First-principles data

- acid–base equilibrium [Ce(C2H7O7P2)(H2O)7]³⁺ ⇌ H⁺ + [Ce(C2H6O7P2)(H2O)7]²⁺ in aqueous medium, ligand, in any protonation state: 1-hydroxyethane-1,1-diphosphonate: r2SCAN-D4/SMD//B3LYP-D4 with no outer waters and a literature proton hydration energy (remark: the same calculation in ωB97M-V/SMD missed its lab check; the method's mean absolute error on like measurements is 4.0 log units) −log₁₀ K_a (T = 25 °C) -7.9
- the aqueous equilibrium [B(C4H4O6)(OH)] + H2O ⇌ [B(C4H4O6)(OH)2]⁻ + H⁺, ligand, in any protonation state: L-tartrate: PBE0-D3(BJ)/SMD//B3LYP-D4 with 12 explicit outer waters (remark: the same calculation in ωB97M-V/SMD missed its lab check; the method's mean absolute error on like measurements is 2.2 log units) −log₁₀ K_a (T = 25 °C) -1.5